First-principles data

crystal, case, theory, remark, result
perovskite LaLuO3, "(001) film at -3% biaxial strain, space group P21/m, pseudocubic axes a ≤ b", LDA, the same calculation in PBEsol on the r2SCAN+rVV10 structure missed its lab check, "ε∞,aa 4.76; ε^∞_bb 4.55; high-frequency dielectric constant along c 4.82"
"Fe–Tl pair (neutral atoms, isolated)", "lowest electronic state found, head-on collision, vs. center-of-mass energy", scalar-relativistic CCSD(T), "not checked against measurements; lacks spin-orbit coupling, which matters here", distance of closest approach at 1 eV 2.096 angstrom; distance of closest approach at 100 eV 1.144 angstrom